Computed values

Within LAK on r2SCAN geometries, an In atom (bonded to 4 O; to 5 O without the defect; 2.22 Å from the defect) at an O vacancy (charge 0; the missing O was bonded to 3 In and 1 Zn; nearest metals Zn at 1.7 Å, In at 1.8 Å, In at 2.2 Å, In at 2.6 Å and Zn at 3.5 Å) in amorphous In-Ga-Zn oxide (In:Ga:Zn = 2:1:1) (remark: such values missed their lab check, which had only other elements; a learned potential made the glass) is found to have a ¹¹⁵In NQCC (C_Q) of -245 MHz. Within HSE06 on r2SCAN geometries, an In atom (bonded to 6 O; 3.14 Å from the defect) at interstitial H (charge +1; as a hydroxyl; nearest metals Ga at 2.3 Å, In at 2.6 Å, In at 2.8 Å, In at 3.0 Å and In at 3.0 Å) in indium gallium oxide (amorphous, 3 In per 1 Ga) (remark: such values missed their lab check, which had only other elements; a learned potential made the glass) is found to have a ¹¹⁵In NQCC (C_Q) of 270 MHz. Within r2SCAN with semicore states, an In atom (bonded to 6 O at 2.08 to 2.45 Å) in amorphous In-Ga-Zn oxide (In:Ga:Zn = 3:2:1) (defect-free, quenched sample 1) (remark: such values missed their lab check, which had only other elements; a learned potential made the glass) is found to have a ¹¹⁵In NQCC (C_Q) of 126 MHz. Within r2SCAN, an In atom (bonded to 5 O; 3.90 Å from the defect) at an O vacancy (charge +2; the missing O was bonded to 3 In; nearest metals In at 2.4 Å, In at 2.6 Å, In at 2.8 Å, In at 3.8 Å and In at 3.9 Å) in amorphous In2O3 (remark: such values missed their lab check, which had only other elements; a learned potential made the glass) is found to have a ¹¹⁵In NQCC (C_Q) of -299 MHz and a quadrupolar asymmetry parameter η<sub>Q</sub> of 0.34. An In atom (bonded to 5 O; 3.99 Å from the defect) at interstitial H (charge -1; as a hydroxyl; nearest metals Zn at 2.7 Å, In at 2.8 Å, Ga at 2.8 Å, In at 3.0 Å and Zn at 3.1 Å) in amorphous InGaZnO4 of low density (5.24 g/cm³) was studied in r2SCAN (remark: such values missed their lab check, which had only other elements; a learned potential made the glass; metals trap two of the electrons, and in HSE06 such forms are almost never as stable as charge +1; includes a lasting rearrangement of the glass; the sign means little, as η is near 1), where its ¹¹⁵In NQCC (C_Q) equals -185 MHz and its quadrupolar asymmetry parameter η<sub>Q</sub> equals 0.99. An In atom (neighbours O at 2.13, 2.19, 2.21 and 2.33 Å; H at 1.80 Å; nearest metal Zn at 3.07 Å; 1.8 Å from the defect) at interstitial H (charge -1; as H on metal; nearest metals In at 1.8 Å, In at 2.0 Å, Zn at 3.0 Å, Zn at 3.0 Å and Zn at 3.2 Å) in amorphous InGaZnO_x (In/Ga/Zn molar ratio 1/1/4) was studied in HSE06 on r2SCAN geometries (remark: such values missed their lab check, which had only other elements; a learned potential made the glass; usually not the lowest form at this charge; includes a lasting rearrangement of the glass), where its ¹¹⁵In NQCC (C_Q) equals 389 MHz and its quadrupolar asymmetry parameter η<sub>Q</sub> equals 0.73. An In atom (bonded to 6 O at 2.13 to 2.25 Å) in indium zinc oxide (amorphous, 2 In per 1 Zn) (pristine, quenched model 2) was studied in LAK on r2SCAN geometries (remark: such values missed their lab check, which had only other elements; a learned potential made the glass), where its ¹¹⁵In NQCC (C_Q) equals 155 MHz. Within LAK on r2SCAN geometries, an In atom (bonded to 7 O; to 6 O without the defect; 3.91 Å from the defect) at an O vacancy holding one H (charge -1; as H on metal; the missing O was bonded to 3 In and 1 Zn; nearest metals In at 1.7 Å, Zn at 2.1 Å, In at 2.5 Å, In at 2.6 Å and In at 3.4 Å) in amorphous InGaZnO_x (In/Ga/Zn molar ratio 5/1/3) (remark: such values missed their lab check, which had only other elements; a learned potential made the glass; it may ionize in a larger cell; metals trap two of the electrons, and in HSE06 such forms are almost never as stable as charge +1) is found to have a ¹¹⁵In NQCC (C_Q) of 148 MHz. Within r2SCAN, an In atom (bonded to 6 O; 3.79 Å from the defect) at interstitial H (charge -1; as H on metal; nearest metals In at 1.9 Å, In at 2.0 Å, Zn at 2.8 Å, In at 2.9 Å and Ga at 3.2 Å) in amorphous InGaZnO_x (In/Ga/Zn molar ratio 1/4/1) (remark: such values missed their lab check, which had only other elements; a learned potential made the glass; usually not the lowest form at this charge) is found to have a ¹¹⁵In NQCC (C_Q) of -180 MHz and a quadrupolar asymmetry parameter η<sub>Q</sub> of 0.62. Within r2SCAN, an In atom (with a share of the trapped electrons; neighbours O at 2.19, 2.20, 2.23 and 2.28 Å; nearest metal Zn at 2.91 Å; 1.93 Å from the defect) at an O vacancy (charge 0; the missing O was bonded to 3 In; nearest metals In at 1.8 Å, In at 1.9 Å, In at 2.3 Å, Zn at 3.1 Å and Zn at 3.2 Å) in indium zinc oxide (amorphous, 1 In per 5 Zn) (remark: such values missed their lab check, which had only other elements; a learned potential made the glass) is found to have a ¹¹⁵In NQCC (C_Q) of 295 MHz and a quadrupolar asymmetry parameter η<sub>Q</sub> of 0.15. An In atom (with a share of the trapped electrons; neighbours O at 2.09, 2.27 and 2.37 Å; nearest metal Zn at 2.74 Å; 2.63 Å from the defect) at interstitial H (charge -1; as a hydroxyl; nearest metals Zn at 2.5 Å, Zn at 2.5 Å, In at 2.6 Å, In at 2.9 Å and In at 3.0 Å) in amorphous InGaZnO_x (In/Ga/Zn molar ratio 4/2/3) was studied in HSE06 on r2SCAN geometries (remark: such values missed their lab check, which had only other elements; a learned potential made the glass; it may ionize in a larger cell; metals trap two of the electrons, and in HSE06 such forms are almost never as stable as charge +1), where its ¹¹⁵In NQCC (C_Q) equals -444 MHz and its quadrupolar asymmetry parameter η<sub>Q</sub> equals 0.34. Within HSE06 on r2SCAN geometries, an In atom (bonded to 5 O; 1.80 Å from the defect) at an O vacancy (charge +2; the missing O was bonded to 1 In and 2 Ga; nearest metals In at 1.8 Å, Ga at 1.9 Å, Ga at 2.2 Å, Ga at 3.5 Å and Zn at 3.7 Å) in amorphous InGaZnO_x (In/Ga/Zn molar ratio 1/2/1) (remark: such values missed their lab check, which had only other elements; a learned potential made the glass; includes a lasting rearrangement of the glass) is found to have a ¹¹⁵In NQCC (C_Q) of 170 MHz. An In atom (bonded to 5 O; 2.59 Å from the defect) at an O vacancy (charge +2; the missing O was bonded to 4 In; nearest metals In at 2.1 Å, In at 2.4 Å, In at 2.6 Å, In at 2.6 Å and Zn at 3.4 Å) in amorphous InGaZnO_x (In/Ga/Zn molar ratio 10/1/1) was studied in LAK on r2SCAN geometries (remark: such values missed their lab check, which had only other elements; a learned potential made the glass), where its ¹¹⁵In NQCC (C_Q) equals -374 MHz. Within LAK on r2SCAN geometries, an In atom (bonded to 5 O at 2.05 to 2.20 Å) in indium gallium oxide (amorphous, 1 In per 1 Ga) (pristine, quenched model 2) (remark: such values missed their lab check, which had only other elements; a learned potential made the glass) is found to have a ¹¹⁵In NQCC (C_Q) of -143 MHz. An In atom (bonded to 5 O; to 6 O without the defect; 3.02 Å from the defect) at interstitial H (charge -1; as H on metal; nearest metals Zn at 1.8 Å, In at 1.8 Å, In at 2.8 Å, Ga at 2.9 Å and In at 3.0 Å) in amorphous In-Ga-Zn oxide (In:Ga:Zn = 4:1:1) was studied in HSE06 on r2SCAN geometries (remark: such values missed their lab check, which had only other elements; a learned potential made the glass; usually not the lowest form at this charge), where its ¹¹⁵In NQCC (C_Q) equals 243 MHz. An In atom (bonded to 5 O; to 6 O without the defect; 2.03 Å from the defect) at an O vacancy (charge +2; the missing O was bonded to 1 In and 3 Ga; nearest metals In at 2.0 Å, Ga at 2.2 Å, Ga at 2.4 Å, Ga at 2.8 Å and Ga at 3.3 Å) in indium gallium oxide (amorphous, 1 In per 5 Ga) was studied in HSE06 on r2SCAN geometries (remark: such values missed their lab check, which had only other elements; a learned potential made the glass; includes a lasting rearrangement of the glass), where its ¹¹⁵In NQCC (C_Q) equals 321 MHz. Within r2SCAN, an In atom (bonded to 5 O; 3.66 Å from the defect) at interstitial H (charge +1; as a hydroxyl; nearest metals Ga at 2.3 Å, Zn at 2.4 Å, Zn at 2.5 Å, Zn at 2.6 Å and In at 3.1 Å) in amorphous In-Ga-Zn oxide (In:Ga:Zn = 1:1:2) (remark: such values missed their lab check, which had only other elements; a learned potential made the glass; the sign means little, as η is near 1) is found to have a ¹¹⁵In NQCC (C_Q) of 85 MHz and a quadrupolar asymmetry parameter η<sub>Q</sub> of 0.97. An In atom (bonded to 5 O; 3.27 Å from the defect) at interstitial H (charge -1; as a hydroxyl; nearest metals Zn at 2.2 Å, Zn at 2.4 Å, Zn at 2.4 Å, In at 2.6 Å and Zn at 2.7 Å) in indium zinc oxide (amorphous, 1 In per 3 Zn) was studied in r2SCAN (remark: such values missed their lab check, which had only other elements; a learned potential made the glass; it may ionize in a larger cell; metals trap two of the electrons, and in HSE06 such forms are almost never as stable as charge +1; includes a lasting rearrangement of the glass), where its ¹¹⁵In NQCC (C_Q) equals 193 MHz and its quadrupolar asymmetry parameter η<sub>Q</sub> equals 0.41. Within LAK on r2SCAN geometries, an In atom (bonded to 5 O; to 6 O without the defect; 2.76 Å from the defect) at interstitial H (charge -1; as H on metal; nearest metals Zn at 1.9 Å, In at 1.9 Å, Ga at 2.6 Å, In at 2.8 Å and Zn at 2.8 Å) in amorphous In-Ga-Zn oxide (In:Ga:Zn = 1:3:2) (remark: such values missed their lab check, which had only other elements; a learned potential made the glass; usually not the lowest form at this charge; includes a lasting rearrangement of the glass) is found to have a ¹¹⁵In NQCC (C_Q) of 181 MHz. Within HSE06 on r2SCAN geometries, an In atom (bonded to 6 O; 3.86 Å from the defect) at an O vacancy holding one H (charge +1; as H on metal; the missing O was bonded to 3 In; nearest metals In at 2.0 Å, In at 2.0 Å, In at 2.2 Å, Ga at 3.5 Å and Zn at 3.7 Å) in amorphous InGaZnO_x (In/Ga/Zn molar ratio 3/1/2) (remark: such values missed their lab check, which had only other elements; a learned potential made the glass; the sign means little, as η is near 1) is found to have a ¹¹⁵In NQCC (C_Q) of -177 MHz. Within LAK on r2SCAN geometries, an In atom (bonded to 6 O; 3.80 Å from the defect) at an O vacancy (charge 0; the missing O was bonded to 4 In; nearest metals In at 1.7 Å, In at 1.8 Å, In at 2.5 Å, Zn at 2.9 Å and In at 2.9 Å) in indium zinc oxide (amorphous, 1 In per 2 Zn) (remark: such values missed their lab check, which had only other elements; a learned potential made the glass; includes a lasting rearrangement of the glass) is found to have a ¹¹⁵In NQCC (C_Q) of 271 MHz. An In atom (bonded to 5 O; 3.76 Å from the defect) at an O vacancy holding two H (charge 0; as two H on metals; the missing O was bonded to 4 In; nearest metals In at 2.1 Å, In at 2.1 Å, In at 2.3 Å, In at 2.5 Å and In at 3.5 Å) in indium zinc oxide (amorphous, 1 In per 1 Zn) was studied in HSE06 on r2SCAN geometries (remark: such values missed their lab check, which had only other elements; a learned potential made the glass; includes a lasting rearrangement of the glass), where its ¹¹⁵In NQCC (C_Q) equals -417 MHz.